Calculated properties

With PET-OMat-S (machine-learned potential), we obtain for LiAgSnSb2 in P-4m2 a formation energy from the elements of -0.15 eV/atom.
With WC, we obtain for ScAg$_4$ in I4/m, No. 87 a density of states at the Fermi level of 0.356 states/eV per atom.
Calculations on InGaScAs$_3$ in I4mm, No. 107 with r²SCAN (remark: doubtful: it includes the strain energy of another functional's geometry) yield a formation energy from the elements of -0.53 eV/atom.
Calculations on cubic perovskite strontium zirconate with GGA-PBEsol (remark: doubtful) yield a hole effective mass m$_h$* harmonically averaged over directions of 1.236 m0.
With PET-OMAD-S (machine-learned potential), we obtain for MgZn$_3$O$_4$ in P3m1, No. 156 a volume of 11.8 Å3/atom.
Calculations on FeCoPtNi in Pmmm, No. 47 ([010] axis strained uniaxially by -0.5%) with GGA-PBEsol yield a largest on-site spin moment of 2.844 μ_B, an E$_{strained}$ − E$_{unstrained}$ of 0.187 meV per atom and an axial stress under uniaxial loading (tensile positive) of -0.880 GPa.
Calculations on B2 ScAg in Pm$\bar{3}$m, No. 221 with r2SCAN+rVV10 (remark: without LO-TO splitting) yield a top zone-centre optical mode of 169 cm⁻¹.
With GGA-PBEsol, we obtain for In$_2$AlN$_3$ in P3m1, No. 156 (under biaxial strain of -1% in the (10$\bar{1}$0) plane) an E$_{strained}$ − E$_{unstrained}$ of 2.386 meV per atom and an average in-plane stress (tensile positive) of -2.672 GPa.